First-principles data

Q: What does DFT-HSE06 give for In_Si at the NiSi(010)/Si(001) interface (1.69×10¹⁴ per cm²) (remark: an idealized interface; the same calculation in r2SCAN failed its lab check)?
A: The electron injection barrier at the contact is 0.78 eV and the p-type Schottky barrier height is 0.37 eV.

Q: What does DFT-r2SCAN give for Ni in place of Pt at the interface of PtSi(001) on Si(001) (0.84×10¹⁴ per cm²) (remark: another sort of site lies lower; the Fermi level reaches a band edge; an idealized interface; this method failed its lab check)?
A: The electron injection barrier at the contact is 0.74 eV and the p-type Schottky barrier height is 0.04 eV.